GGA-PBEsol gives a neutral lanthanum-on-iridium antisite (La_Ir) (site 3 of 3) in La2TiIr4P3 (P-4m2, no. 115) (30-atom supercell, elemental reference states) a defect formation energy of 4.87 eV.